Simulation summary

compound	space group	system	method	calculated energy gap [eV]
HfZrWMo3	R3m	-1.5% biaxial strain in the (0001) plane	GGA-PBEsol	0.00